Simulation summary

derived from G₀W₀@HSE06 run on scheelite SrWO4 finished: E_g(G0W0) − E_g(HSE06) = 1.33 eV